Calculations on an interstitial hydrogen atom (H_{i}) in Sc4MgNi2Pd2 [I4/mmm] with BEEF-vdW yield a H binding energy (one added atom) of 0.85 eV, a volume change on inserting one H atom of 1.3 Å³ and a total magnetic moment of the cell with one extra H atom relative to the pristine cell of 0.00 μB.

With r2SCAN, we obtain for an interstitial hydrogen atom (H_{i}) in Y2Ni2Ga [Immm] a H binding energy (one added atom) of 0.44 eV, a volume change on inserting one H atom of 2.7 Å³ and a total magnetic moment of the cell with one extra H atom relative to the pristine cell of 0.00 μB.

With PBEsol, we obtain for an interstitial hydrogen atom (H_{i}) in ZrIr2Si2 [I4/mmm] a H binding energy (one added atom) of -0.63 eV, a volume change on inserting one H atom of 2.1 Å³ and a total magnetic moment of the cell with one extra H atom relative to the pristine cell of 0.00 μB.

Calculations on an interstitial hydrogen atom (H_{i}) in NiCuAl2 [Fm-3m] with PBE yield a H binding energy (one added atom) of -1.03 eV, a volume change on inserting one H atom of 3.5 Å³ and a total magnetic moment of the cell with one extra H atom relative to the pristine cell of 0.00 μB.

With r2SCAN, we obtain for an interstitial hydrogen atom (H_{i}) in ScNi3 [P6_3/mmc] a H binding energy (one added atom) of 0.46 eV, a volume change on inserting one H atom of 2.2 Å³ and a total magnetic moment of the cell with one extra H atom relative to the pristine cell of -0.79 μB.

With r2SCAN, we obtain for an interstitial hydrogen atom (H_{i}) in Tb2Ni2Cd [P4/mbm] (remark: 4f moments left out) a H binding energy (one added atom) of 0.50 eV, a volume change on inserting one H atom of 2.3 Å³ and a total magnetic moment of the cell with one extra H atom relative to the pristine cell of 0.00 μB.

Calculations on an interstitial hydrogen atom (H_{i}) in PmMg2 [Fd-3m] with r2SCAN (remark: 4f moments left out) yield a H binding energy (one added atom) of 0.53 eV, a volume change on inserting one H atom of 3.0 Å³ and a total magnetic moment of the cell with one extra H atom relative to the pristine cell of 0.00 μB.

With r2SCAN, we obtain for interstitial H in PrCuAl3 [I4mm] (remark: 4f moments left out) a H binding energy (one added atom) of -0.21 eV, a volume change on inserting one H atom of 1.9 Å³ and a total magnetic moment of the cell with one extra H atom relative to the pristine cell of 0.00 μB.